First-principles data

Compound & Space group & Functional & Result \\
\hline
AuCuSc$_{2}$ & Fm$\bar{3}$m, no. 225 & r²SCAN & interband ε$_{2}$ at 0.5 eV 101; interband ε$_{2}$ at 0.75 eV 24; interband ε$_{2}$ at 1 eV 11; interband ε$_{2}$ at 1.25 eV 6.0; interband ε$_{2}$ at 1.5 eV 6.1; interband ε$_{2}$ at 2 eV 4.9 \\
SnPd$_{6}$Zr & P4/mmm, no. 123 & r²SCAN & interband ε$_{2}$ at 0.5 eV 8.8; interband ε$_{2}$ at 0.75 eV 18; interband ε$_{2}$ at 1 eV 40; interband ε$_{2}$ at 1.25 eV 42; interband ε$_{2}$ at 1.5 eV 38; interband ε$_{2}$ at 2 eV 30 \\
AuCa$_{3}$Sr & P2$_{1}$/m, no. 11 & r²SCAN & interband ε$_{2}$ at 3 eV 2.2; interband ε$_{2}$ at 5 eV 2.4 \\
Y$_{6}$As$_{2}$P$_{3}$S & C2/m, no. 12 & r²SCAN & interband ε$_{2}$ at 0.5 eV 1.1; interband ε$_{2}$ at 0.75 eV 0.35; interband ε$_{2}$ at 1 eV 0.32; interband ε$_{2}$ at 1.25 eV 0.38; interband ε$_{2}$ at 1.5 eV 2.3; interband ε$_{2}$ at 2 eV 7.2 \\
AgPt$_{3}$Y$_{4}$ & Pm, no. 6 & r²SCAN & interband ε$_{2}$ at 0.5 eV 53; interband ε$_{2}$ at 0.75 eV 53; interband ε$_{2}$ at 1 eV 38; interband ε$_{2}$ at 1.25 eV 25; interband ε$_{2}$ at 1.5 eV 16; interband ε$_{2}$ at 2 eV 12 \\
Ga$_{4}$AgCa$_{5}$ & P4/mmm, no. 123 & r²SCAN & interband ε$_{2}$ at 3 eV 6.9; interband ε$_{2}$ at 5 eV 4.1 \\
Zn$_{4}$Pt & Im$\bar{3}$m, no. 229 & r²SCAN & interband ε$_{2}$ at 0.5 eV 0.82; interband ε$_{2}$ at 0.75 eV 0.28; interband ε$_{2}$ at 1 eV 0.11; interband ε$_{2}$ at 1.25 eV 3.6; interband ε$_{2}$ at 1.5 eV 22; interband ε$_{2}$ at 2 eV 51 \\
IrCoCaB$_{2}$ & I$\bar{4}$m2, no. 119 & r²SCAN & interband ε$_{2}$ at 0.5 eV 69; interband ε$_{2}$ at 0.75 eV 42; interband ε$_{2}$ at 1 eV 31; interband ε$_{2}$ at 1.25 eV 18; interband ε$_{2}$ at 1.5 eV 16; interband ε$_{2}$ at 2 eV 12 \\
Sn$_{4}$AuPd$_{3}$Ba$_{2}$ & P$\bar{4}$m2, no. 115 & r²SCAN & interband ε$_{2}$ at 0.5 eV 72; interband ε$_{2}$ at 0.75 eV 39; interband ε$_{2}$ at 1 eV 31; interband ε$_{2}$ at 1.25 eV 24; interband ε$_{2}$ at 1.5 eV 20; interband ε$_{2}$ at 2 eV 11 \\
TiZrHf$_{6}$ & Amm2, no. 38 & r²SCAN & interband ε$_{2}$ at 3 eV 18; interband ε$_{2}$ at 5 eV 7.3 \\
Al$_{2}$HfGe & I4/mmm, no. 139 & r²SCAN & interband ε$_{2}$ at 0.5 eV 12; interband ε$_{2}$ at 0.75 eV 8.5; interband ε$_{2}$ at 1 eV 47; interband ε$_{2}$ at 1.25 eV 30; interband ε$_{2}$ at 1.5 eV 24; interband ε$_{2}$ at 2 eV 32 \\
Ga$_{4}$Ru$_{3}$Ni & Pmmm, no. 47 & r²SCAN & interband ε$_{2}$ at 0.5 eV 48; interband ε$_{2}$ at 0.75 eV 30; interband ε$_{2}$ at 1 eV 19; interband ε$_{2}$ at 1.25 eV 13; interband ε$_{2}$ at 1.5 eV 15; interband ε$_{2}$ at 2 eV 15 \\
In$_{2}$ZnRh$_{4}$Y & P4/mmm, no. 123 & r²SCAN & interband ε$_{2}$ at 3 eV 14; interband ε$_{2}$ at 5 eV 7.7 \\
Sc$_{3}$BiN$_{2}$ & P6$_{3}$/mmc, no. 194 & r²SCAN & interband ε$_{2}$ at 0.5 eV 36; interband ε$_{2}$ at 0.75 eV 36; interband ε$_{2}$ at 1 eV 36; interband ε$_{2}$ at 1.25 eV 25; interband ε$_{2}$ at 1.5 eV 17; interband ε$_{2}$ at 2 eV 9.2 \\
Ir$_{2}$Nb$_{2}$La & I4/mmm, no. 139 & r²SCAN & interband ε$_{2}$ at 3 eV 13; interband ε$_{2}$ at 5 eV 14 \\
Cu$_{9}$Mn$_{3}$Pr$_{2}$As$_{7}$ & P$\bar{6}$, no. 174 & r²SCAN & interband ε$_{2}$ at 0.5 eV 15; interband ε$_{2}$ at 0.75 eV 13; interband ε$_{2}$ at 1 eV 16; interband ε$_{2}$ at 1.25 eV 21; interband ε$_{2}$ at 1.5 eV 25; interband ε$_{2}$ at 2 eV 24 \\
CaLa2Zn8 & Immm & r²SCAN & interband ε$_{2}$ at 0.5 eV 105; interband ε$_{2}$ at 0.75 eV 66; interband ε$_{2}$ at 1 eV 44; interband ε$_{2}$ at 1.25 eV 27; interband ε$_{2}$ at 1.5 eV 24; interband ε$_{2}$ at 2 eV 17 \\
AgPd$_{2}$Mg$_{5}$ & Pbam, no. 55 & r²SCAN & interband ε$_{2}$ at 3 eV 6.3; interband ε$_{2}$ at 5 eV 2.8 \\
HoFe2Si2 & I4/mmm & r²SCAN & interband ε$_{2}$ at 0.5 eV 40; interband ε$_{2}$ at 0.75 eV 32; interband ε$_{2}$ at 1 eV 26; interband ε$_{2}$ at 1.25 eV 22; interband ε$_{2}$ at 1.5 eV 20; interband ε$_{2}$ at 2 eV 15 \\
In$_{3}$CuMg$_{4}$ & P4/mmm, no. 123 & r²SCAN & interband ε$_{2}$ at 3 eV 8.2; interband ε$_{2}$ at 5 eV 2.2 \\
CoMnCaP$_{2}$ & I$\bar{4}$m2, no. 119 & r²SCAN & interband ε$_{2}$ at 0.5 eV 34; interband ε$_{2}$ at 0.75 eV 25; interband ε$_{2}$ at 1 eV 20; interband ε$_{2}$ at 1.25 eV 17; interband ε$_{2}$ at 1.5 eV 17; interband ε$_{2}$ at 2 eV 15 \\
Al$_{3}$PdNi$_{2}$Y$_{3}$ & P$\bar{6}$2m, no. 189 & r²SCAN & interband ε$_{2}$ at 0.5 eV 50; interband ε$_{2}$ at 0.75 eV 39; interband ε$_{2}$ at 1 eV 33; interband ε$_{2}$ at 1.25 eV 20; interband ε$_{2}$ at 1.5 eV 13; interband ε$_{2}$ at 2 eV 18 \\
Zn$_{4}$ScY & F$\bar{4}$3m, no. 216 & r²SCAN & interband ε$_{2}$ at 3 eV 10; interband ε$_{2}$ at 5 eV 11 \\
Ag$_{3}$Pt$_{4}$ & Cm, no. 8 & r²SCAN & interband ε$_{2}$ at 0.5 eV 109; interband ε$_{2}$ at 0.75 eV 88; interband ε$_{2}$ at 1 eV 73; interband ε$_{2}$ at 1.25 eV 51; interband ε$_{2}$ at 1.5 eV 36; interband ε$_{2}$ at 2 eV 23 \\
GaY$_{2}$Sb & Cmcm, no. 63 & r2SCAN+rVV10 & interband ε$_{2}$ at 0.5 eV 12; interband ε$_{2}$ at 0.75 eV 16; interband ε$_{2}$ at 1 eV 15; interband ε$_{2}$ at 1.25 eV 14; interband ε$_{2}$ at 1.5 eV 14; interband ε$_{2}$ at 2 eV 14 \\
Pt$_{2}$La$_{3}$B$_{2}$N$_{3}$ & I4/mmm, no. 139 & r²SCAN & interband ε$_{2}$ at 3 eV 6.1; interband ε$_{2}$ at 5 eV 6.2 \\
Bi$_{2}$Y$_{2}$Sr$_{2}$P & I4/mmm, no. 139 & r2SCAN+rVV10 & interband ε$_{2}$ at 0.5 eV 11; interband ε$_{2}$ at 0.75 eV 6.9; interband ε$_{2}$ at 1 eV 5.4; interband ε$_{2}$ at 1.25 eV 4.3; interband ε$_{2}$ at 1.5 eV 6.0; interband ε$_{2}$ at 2 eV 8.6 \\
IrLa$_{2}$Si$_{3}$ & Fmmm, no. 69 & r²SCAN & interband ε$_{2}$ at 3 eV 15; interband ε$_{2}$ at 5 eV 11 \\
Pt$_{3}$PdLa$_{3}$ & Imm2, no. 44 & r²SCAN & interband ε$_{2}$ at 3 eV 16; interband ε$_{2}$ at 5 eV 8.0 \\
LaAlGe & P-6m2 & r²SCAN & interband ε$_{2}$ at 0.5 eV 49; interband ε$_{2}$ at 0.75 eV 55; interband ε$_{2}$ at 1 eV 38; interband ε$_{2}$ at 1.25 eV 32; interband ε$_{2}$ at 1.5 eV 37; interband ε$_{2}$ at 2 eV 12 \\
Y$_{4}$Sb$_{3}$Te & Pmmm, no. 47 & r2SCAN+rVV10 & interband ε$_{2}$ at 3 eV 10; interband ε$_{2}$ at 5 eV 10 \\
Ca2Ru5Ga9 & I4/mmm & r²SCAN & interband ε$_{2}$ at 3 eV 13; interband ε$_{2}$ at 5 eV 10 \\